Computed values

crystal	space group	case	method	mean atomic volume [Å^3/atom]
LaAu₄Pb₃	#123	-	PET-OMAD-S (machine-learned potential)	25.1
Hf₂Zr₅C₃N₄	#160	12 GPa	PBEsol	11.6
SiBi₄Te₇	#164	4 GPa	rev-vdW-DF2	30.3
Pd₄Ag	#166	uniaxial [11-20] strain of +1%	PET-OMAD-S (machine-learned potential)	14.9